Calculated properties

tetragonal CoO6RuSr2 [I4/m] by r2SCAN => heat of formation -2.08 eV per atom
W3Mo2Se6Cl6 [P31m] by r2SCAN+rVV10 => heat of formation -0.87 eV per atom
tetragonal CoF6K2Pd [P4/mbm] by r2SCAN+U => heat of formation -2.41 eV per atom
FeRuF6 [P-1] by r2SCAN+rVV10 => heat of formation -2.20 eV per atom